Simulation summary

Tl₂MnF₆ (F4̄3m, no. 216) (transition: Néel) was studied in r2SCAN+U fit to orders, mean field, where its Néel temperature in the mean-field approximation from a fit to the energies of magnetic configurations equals 72 K.
Within r2SCAN+U fit to orders, mean field, Sr₂MnAlO₅ (Ima2, no. 46) (transition: Néel) is found to have a Néel temperature in the mean-field approximation from a fit to the energies of magnetic configurations of 94 K.
Within r2SCAN+U fit to orders, mean field, manganese(II) oxide (F4̄3m, no. 216) (transition: Néel) is found to have a Néel temperature in the mean-field approximation from a fit to the energies of magnetic configurations of 368 K.
barium manganese fluoride (Cmc2₁, no. 36) (transition: Néel) was studied in r2SCAN fit to orders, where its Néel temperature in the mean-field approximation from a fit to the energies of magnetic configurations equals 95 K, its Weiss constant from a fit to ordered spin states equals -97 K, its spin-wave bandwidth (total-energy mapping method) equals 10 meV and its magnon velocity from energy mapping equals 5.0 km s⁻¹. In the lab, it shows a Curie-Weiss temperature of -40 K.